DFT results

Within DFT (r2SCAN), the Ga-P pair (Ga<sub>Si</sub>–P<sub>Si</sub>) in 4H-SiC (energetically preferred configuration in each charge state) (remark: not checked against measurements) is found to have a relaxation volume (charge 0) of 1.6 Å³, a slope of the formation energy with tensile biaxial strain in the (001) plane (charge 0) of -41 meV/%, a slope of the formation energy with tensile strain under uniaxial stress along [100] (charge 0, minimum over orientations) of -18 meV/% and a slope of the formation energy with tensile strain under uniaxial stress along [100] (charge 0, maximum over orientations) of -15 meV/%.